DFT results

According to SevenNet-0 (machine-learned potential), the WMo2 (001) surface (No. 69) (13.3 Å slab) has a surface energy of 2.5 J/m2. According to MACE-MPA-0+D3(BJ) (machine-learned potential), the MgTiN2 (001) surface (No. 62) (10.7 Å slab) has a surface energy of 2.1 J/m2. At the DFT (PBE) level, ScHfRu2 (No. 123) shows an elastic constant C13 of 92.28 GPa, an elastic constant C33 of 310.0 GPa, an elastic constant C44 of 64.06 GPa, a Poisson's ratio (Hill average) of 0.293, a longitudinal speed of sound in a polycrystal of 5.128 km/s and a transverse speed of sound in a polycrystal of 2.775 km/s. At the rSCAN level, a freestanding sheet of InBr (indium(I) bromide) shows an electron affinity of 2.6 eV.